First-principles data

When the (110) GeSiH₂ surface in P2₁3, #198 is calculated with r²SCAN, the E_surf is 0.54 J/m2.
When the (111) Mn₂MoO₅ surface in I4₁/amd, #141 is calculated with r²SCAN (remark: perhaps lowered by a distortion), the E_surf is 0.62 J/m2.